{"compound": "AsAuCu₂Se₄", "space_group": "No. 121", "method": "rev-vdW-DF2", "remark": "doubtful: it includes the strain energy of another functional's geometry", "E_mix (ref. Cu₃AsSe₄ and Au₃AsSe₄, both I4̄2m) [meV/atom]": -0.573}